Simulation summary

RhSi (Pnma), interstitial P, P takes a site of Si and pushes that atom out, under 1 bar of P2, if no compound forms by PBEsol on rescaled r2SCAN geometries (remark: not checked against measurements; the lowest interstitial has a host atom off its site, which may take a high barrier to reach; in the undisturbed crystal it would dissolve less, bind to vacancies more strongly and perhaps move faster) => log₁₀ c_eq (dissolved P atoms per host atom, T = 100 °C) -25.8, log₁₀ c_eq (dissolved P atoms per host atom, T = 400 °C) -16.3, log₁₀ c_eq (dissolved P atoms per host atom, T = 800 °C) -11.8